{"formula": "C40 CrSi2", "case": "-1% [11-20] uniaxial strain", "xc": "r²SCAN50", "calculated band gap [eV]": 4.08, "experiment": "unstrained CrSi2 (P6222): band gap 0.3 eV (300 K)"}